First-principles data

the Cs3Al12O4N10(001) surface (space group P-42m, no. 111) was studied in r2SCAN+rVV10, where its surface energy equals 0.02 J/m2.
Within r2SCAN, the TiRhSi(012) surface (space group Pnma, no. 62) is found to have a surface energy of 2.32 J/m2.
the Sc2Fe3Co(100) surface (space group P4_332, no. 212) was studied in r2SCAN, where its surface energy equals 2.28 J/m2.
The (010) surface of Bi2Zr5O13 (space group P21/c) was studied in r2SCAN, where its surface energy equals 0.30 J/m2.
Within r2SCAN, the Zn5Ga16Sn3As24(10-1) surface (space group P2, no. 3) is found to have a surface energy of 0.86 J/m2.
Within r2SCAN+rVV10, the tetraselenium tetranitride(201) surface (space group C2/c, no. 15) is found to have a surface energy of 0.21 J/m2.
The (331) surface of HfAuAl (space group F-43m) was studied in r2SCAN (remark: may be polar), where its surface energy equals 2.00 J/m2.
the Cd2ZnBeTe4(001) surface (space group I-4, no. 82) was studied in PBEsol, where its surface energy equals 0.43 J/m2.
Within r2SCAN, the (001) surface of Li5Ti10B24 (space group P2/m) is found to have a surface energy of 0.22 J/m2.
the Ho3CuGeS7(10-11) surface (space group P6_3, no. 173) was studied in r2SCAN, where its surface energy equals 0.76 J/m2.
The (001) surface of Sc2CoGa (space group Amm2) was studied in r2SCAN, where its surface energy equals 1.12 J/m2.
The (113) surface of Y2RuIr (space group P4/mmm) was studied in r2SCAN, where its surface energy equals 1.80 J/m2.